Ir₂PdAl₈ [#71] by r2SCAN => colour CIELAB (L*) 79, colour CIELAB (a*) 0.00, colour CIELAB (b*) 5, colour CIELAB (C*) 5